Simulation summary

| crystal | symmetry | system | theory | remark | result |
|---|---|---|---|---|---|
| Sr2ZrPbO6 | P21/c | substitutional bismuth on the zirconium site (BiZr), 1-in-4 replacement | DFT-r2SCAN | - | a 5.851 Å; b 5.951 Å; lattice parameter c 10.17 Å; mean dopant–neighbour distance over the 6 closest atoms 2.190 Å; ΔV_atom/V_atom 1.585 % |
| V4Pd | Fmmm | - | DFT-HSE06 | doubtful: it includes the strain energy of another functional's geometry | ΔHf -0.13 eV per atom |
| Ba2Ta2O7(110) surface | C2/m | 12.4 Å thick | DFT-HSE06 | - | avg. NN distance rNN 1.979 Å; film thickness t from the outermost nuclear positions 11.07 Å; smallest interatomic separation 1.814 Å |
| Co4IrPtPd2Si4 | I-42m | - | OFR2 | - | electronic density of states near the Fermi level (within about 0.4 eV) 0.770 states/eV per atom |
| Zr3MoRh2 | P4/mmm | neutral molybdenum antisite on the zirconium site (MoZr) (8-fold site), 24 atoms/cell | DFT-HSE06 | - | electronic density of states near the Fermi level (within about 0.4 eV) 0.603 states/eV per atom |
| ordered Sr0.5Ca0.5MoO4 | I-4m2 | substitutional tantalum on the molybdenum site (TaMo) (site 1 of 2), 1-in-8 replacement | RS-DDH | - | theoretical widest DOS gap near the Fermi level EF 4.525 eV; theoretical E_LUMO − E_HOMO 2.013 eV; net magnetic moment of the simulation cell (spin only) 1 Bohr magnetons; highest spin magnetic moment among all atomic sites 0.263 Bohr magnetons |
| IrRh(110) surface | Pmmn | 4.4 Å thick | DFT-HSE06 | - | work function φ 5.41 eV |
| In2MnZr2S6(010) surface | C2/m | 10.9 Å thick | DFT-HSE06 | not the ground state | theoretical band gap 1.51 eV |
| Nb6Mo5Cu | Immm | - | DFT-r2SCAN | - | V/N 16.5 Å³ per atom |
| ZrTi2Fe3(110) surface | P4/mmm | 8.4 Å thick | DFT (LDA) | doubtful: it includes the strain energy of another functional's geometry | surface energy γ 2.63 J/m^2 |
| Os5Ru4As6 | R3 | - | DFT-r2SCAN | - | theoretical band gap 0.00 eV |
| GeSi3C3Sn | P3m1 | - | PET-OMAD-S (machine-learned potential) | - | arithmetic mean of the Voigt and Reuss shear moduli 78.65 GPa; VRH-averaged elastic modulus E 198.3 GPa; c11 226.4 GPa; c12 84.72 GPa; c13 80.84 GPa; c33 309.8 GPa |